Computed values

MFM capacitor at 0 V (ferroelectric: Pca21 Hf0.5Zr0.5O2 (001), both electrodes: Si-terminated CoSi2 (001)), 8 cation planes thick, ordered alloy, fluorite-type CoSi2 strained to fit the film, abrupt single-domain model, polarization counted from cubic fluorite, with 1 O added for each outermost cation at its top interface, polarized away from the top interface by PBEsol with a finer k-mesh on r2SCAN+rVV10 geometries (remark: not checked against measurements; the electrode is strained by up to 5.1%; includes any change in the interface's reconstruction) => uncorrected reaction energy for adding oxygen to the stoichiometric interface from O2 at 0 K -4.17 eV per O added
a shorted capacitor of polar (Pca21) HfO2 (001) between Mo(110) electrodes, 8 cation planes thick, bcc Mo strained to fit the film, abrupt single-domain model, polarization counted from cubic fluorite, with 1/2 O added for each outermost cation at its top interface, polarized toward the top interface by PBEsol with a finer k-mesh on r2SCAN+rVV10 geometries (remark: not checked against measurements; includes any change in the interface's reconstruction) => uncorrected reaction energy for adding oxygen to the stoichiometric interface from O2 at 0 K -4.07 eV per O added